We ran r2SCAN+rVV10 on rescaled rev-vdW-DF2 geometries on subsurface interstitial C under the Co/Si-terminated CoSi(100) surface (1.3 C atoms/nm², most stable site up to 2.15 Å deep) (remark: the same calculation in rev-vdW-DF2 missed its lab check on pure metals; the slab may have a lower magnetic state) and found that its E_rel with respect to C_ads is 0.74 eV.